{"compound": "Sr2CdIrO6", "space_group": "C2/m", "method": "r2SCAN meta-GGA", "net moment [μB per atom]": 0.0}
{"compound": "Rb2YIO6", "space_group": "R-3m", "method": "r²SCAN + SOC", "r2SCAN gap with the coupling [eV]": 2.80}
{"compound": "BaCo2Ga9", "space_group": "P6/mmm", "method": "r2SCAN meta-GGA", "unscreened plasma energy of free electrons [eV]": 3.26, "least unscreened plasma energy over polarisations [eV]": 2.93, "lowest plasmon [eV]": 13.47, "plasmonic quality −ε1/ε2 at 633 nm": 0.06, "sunlight absorbed by an opaque piece [%]": 41, "daylight through a 10 nm film [%]": 15}
{"compound": "AgGa3Al2", "space_group": "C2/m", "method": "r2SCAN meta-GGA", "nearest neighbours (Ga–Ga) [Å]": 2.64, "nearest neighbours (Ga–Al) [Å]": 2.70, "nearest neighbours (Ag–Al) [Å]": 2.74}
{"compound": "BaSrSn", "space_group": "Pnma", "method": "HSE06 hybrid DFT", "computed band gap [eV]": 0.3}
{"compound": "Hg3GeTe2F6", "space_group": "P-3m1", "method": "r²SCAN+rVV10", "electron density of states mass [m_e]": 0.81, "effective density of conduction states at 300 K [per cm³]": 1.8e+19, "distance to the next conduction band [eV]": 0.13, "hole mass [m_e]": 1.5, "hole density of states mass [m_e]": 4.6, "effective density of valence states at 300 K [per cm³]": 2.5e+20}
{"compound": "TaRu5", "space_group": "Cmmm", "method": "r2SCAN meta-GGA", "interband ε2 (0.5 eV)": 127, "interband ε2 (0.75 eV)": 99, "interband ε2 (1 eV)": 71, "interband ε2 (1.25 eV)": 50, "interband ε2 (1.5 eV)": 47, "interband ε2 (2 eV)": 39}
{"compound": "Zr5Fe2Sb", "space_group": "I4/mcm", "method": "r2SCAN meta-GGA", "volume [Å³ per atom]": 20}
{"compound": "Ir2Sn3", "space_group": "P6_3/mmc", "method": "r2SCAN meta-GGA", "absorption of a small sphere in water (400 to 700 nm) [μm²/μm³]": 15, "absorption of a small sphere in water (700 to 1350 nm) [μm²/μm³]": 6.0}
{"compound": "Pd6CuTe", "space_group": "C2/m", "method": "r2SCAN meta-GGA", "plasma frequency [eV]": 3.71, "rms Fermi velocity [×10⁵ m/s]": 4.40, "resistivity times mean free path [×10⁻¹⁶ Ω m²]": 16.9, "lowest plasma frequency [eV]": 3.08, "highest plasma frequency [eV]": 4.45, "resistivity times mean free path along best axis [×10⁻¹⁶ Ω m²]": 12.4}
{"compound": "RbMgAsCl6", "space_group": "P312", "method": "r²SCAN+rVV10", "mean Bader charge (Rb) [e]": 0.89, "mean Bader charge (Mg) [e]": 1.74, "mean Bader charge (As) [e]": 1.38, "mean Bader charge (Cl) [e]": -0.67}
{"compound": "CsScGe2Br8", "space_group": "P-3", "method": "r²SCAN+rVV10", "electron density of states mass [m_e]": 8.3, "effective density of conduction states at 300 K [per cm³]": 6e+20, "distance to the next conduction band [eV]": 0.10, "hole mass [m_e]": 1.7, "hole density of states mass [m_e]": 5.9, "effective density of valence states at 300 K [per cm³]": 3.6e+20}